| crystal | space group | case | measured | theory | remark | result |
|---|---|---|---|---|---|---|
| RbH4VO2F4 | C2/c | neutral H vacancy (site 2 of 2), 24-atom cell | - | hybrid DFT (HSE06) | - | calculated occupied-unoccupied gap 2.309 eV; net spin magnetic moment per cell 3 Bohr magnetons; maximum local spin moment 1.600 Bohr magnetons |
| TaNb₂VN₄ (112̄0) surface | No. 156 | film 5.8 angstroms in thickness | - | optPBE-vdW | - | magnetic moment 0.10 μB/atom |
| Ti₂VGe₆ (0 0 1) surface | No. 21 | film 20.0 angstroms in thickness | - | WC | - | WF 3.98 eV |
| HfSn₂S₃Se₃ | - | lead-on-tin substitution (PbSn) (next to 4 S and 2 Se) in a sheet, 16.7% Pb-doped | - | DFT (PBEsol) | - | VBM depth below vacuum 5.99 eV |
| Sr₂SO₅ | No. 5 | - | - | DFT (PBEsol) | - | volume 15.2 Å³ per atom |
| WO₃ | No. 221 | cadmium-on-tungsten substitution (CdW), on 1 of 8 sublattice sites | - | PBEsol+SOC | - | calculated occupied-unoccupied gap 0.000 eV |
| Bi₂SbTe (112̄0) surface | No. 166 | film 9.2 angstroms in thickness | - | MGGAC | doubtful | D(E) averaged from about 0.2 eV below to about 0.2 eV above EF 0.281 states/eV per atom |
| YbAl₂Si₂ (112̄0) surface | No. 164 | film 8.3 angstroms in thickness | - | DFT (r2SCAN) | 4f levels left out | VBM depth below vacuum 3.97 eV |
| TaRuSi | No. 11 | neutral ruthenium-on-silicon antisite (RuSi) (next to 3 Ru and 6 Ta), 36-atom supercell, referenced to the pure elements | - | optPBE-vdW | doubtful: it includes the strain energy of another functional's geometry | ΔEf 2.33 eV |
| CsY₂F₇ | No. 65 | oxygen-on-fluorine substitution (OF) (site 2 of 3), on 1 of 21 sublattice sites | - | TASK | - | net spin magnetic moment per cell 0.997 Bohr magnetons; maximum local spin moment 0.786 Bohr magnetons |
| ordered GaP₀.₅Sb₀.₅ | No. 122 | germanium-on-phosphorus substitution (GeP), on 1 of 10 sublattice sites | - | r²SCAN+SOC | - | calculated widest band gap in the vicinity of the Fermi level 0.998 eV; calculated occupied-unoccupied gap 0.000 eV |
| Mg3La3PdAu2 | P-62m | (10-10) surface, 13.4 Å film | - | r²SCAN+SOC | doubtful: it includes the strain energy of another functional's geometry | surface energy 1.09 J/m2 |
| Hg₂Zn₂SeTe₃ (112̄0) surface | No. 156 | film 4.4 angstroms in thickness | - | DFT (PBEsol) | - | surface energy 0.18 J/m2 |
| Y₂CoIr₂Rh | No. 12 | - | - | MACE-MPA-0 (machine-learned potential) | - | Voigt–Reuss–Hill shear modulus 56.35 GPa; Hill-averaged Young's modulus 150.9 GPa; highest Gamma-point phonon wavenumber of the calculated cell 235.8 cm^-1; excess enthalpy over a mechanical mixture of R3̄m Y₂Ir₃Rh and R3̄m Y₂Co₃Rh -27.78 meV atom⁻¹; Poisson's ratio (Hill) 0.339; longitudinal sound velocity vl (polycrystalline) 4.506 km s⁻¹ |
| tetragonal BiOCl | P4/nmm | neutral Cl vacancy, 24-atom cell | undoped BiOCl (P4/nmm): band gap 3.2 eV (indirect) | DFT (LDA) | doubtful: the moment doesn't fit the electron count, so bands are partly filled on this k-mesh | calculated widest band gap in the vicinity of the Fermi level 2.290 eV; calculated occupied-unoccupied gap 0.000 eV |
| Rh₅Zn (1 0 1) surface | No. 123 | film 10.5 angstroms in thickness | - | DFT (PBEsol) | - | D(E) averaged from about 0.2 eV below to about 0.2 eV above EF 1.354 states/eV per atom |
| Au₂Al (0 0 1) surface | No. 141 | film 11.4 angstroms in thickness | - | PET-OMAD-S (machine-learned potential) | - | surface energy 0.71 J/m2 |
| YRu₂Ga₂B | No. 123 | copper-on-ruthenium substitution (CuRu), on 1 of 8 sublattice sites | - | PET-OMat-S (machine-learned potential) | - | ΔE_sub 1.50 eV |
| RhCo₄ | No. 187 | - | - | hybrid DFT (HSE06) | - | D(E) averaged from about 0.4 eV below to about 0.4 eV above EF 0.363 states/eV per atom; spin polarisation in the vicinity of the Fermi level -31.58 %; maximum local spin moment 2.271 Bohr magnetons |
| ordered AuBr₀.₅I₀.₅ | No. 101 | 2D slab, 2L | - | rVV10 | doubtful | electron affinity χ 3.40 eV |
| FePdNi₄ (1 0 0) surface | No. 12 | film 11.3 angstroms in thickness | - | HSEsol | - | calculated VBM–CBM gap 0.00 eV |
| HfPtSi | No. 62 | manganese-on-silicon substitution (MnSi), on 1 of 8 sublattice sites | - | DFT (r2SCAN) | doubtful: the moment doesn't fit the electron count, so bands are partly filled on this k-mesh | net spin magnetic moment per cell 3.152 Bohr magnetons; maximum local spin moment 3.663 Bohr magnetons |
| La₂AsTe (1 1 0) surface | No. 123 | film 12.5 angstroms in thickness | - | HSE03 | doubtful | D(E) averaged from about 0.2 eV below to about 0.2 eV above EF 0.308 states/eV per atom |
| RbAlS₂ | No. 40 | - | - | SevenNet-0+D3(BJ) (machine-learned potential) | - | volume 30.5 Å³ per atom |
| FeAuSb₄ | No. 14 | - | - | MACE-MPA-0 (machine-learned potential) | - | volume 22.9 Å³ per atom |
| Ti3Ni | Imm2 | - | - | OFR2 | - | D(E) averaged from about 0.4 eV below to about 0.4 eV above EF 1.156 states/eV per atom |
| Nb₃Ru | No. 71 | - | - | DFT (r2SCAN) | - | unit-cell parameter a 3.221 angstrom; cell length b 4.540 angstrom; lattice parameter c 9.177 angstrom; calculated density 9.398 g/cm^3; mean NN distance 2.778 angstrom; minimum nearest-neighbour distance 2.776 angstrom |
| Cs₂MoOF₅ | No. 107 | - | - | DFT (PBEsol) | - | enthalpy of formation -2.70 eV atom⁻¹ |
| TiNiAl₂ (0 0 1) surface | No. 63 | film 12.5 angstroms in thickness | - | MACE-MPA-0 (machine-learned potential) | - | surface energy 1.91 J/m2 |
| CrIr3 | Pm-3m | Al substituting for Cr, 1 in 8 | - | PBEsol+DMFT | - | maximum long-time d-shell magnetic moment in the paramagnetic phase 1.173 Bohr magnetons; max. d-shell μ_inst 2.297 Bohr magnetons |
| Sc₅S₂ | No. 15 | - | - | r²SCAN+D3(BJ) | - | D(E) averaged from about 0.4 eV below to about 0.4 eV above EF 0.907 states/eV per atom |
| CaO₂ (0 0 1) surface | No. 71 | film 11.4 angstroms in thickness | - | DFT (LDA) | - | VBM depth below vacuum 4.08 eV |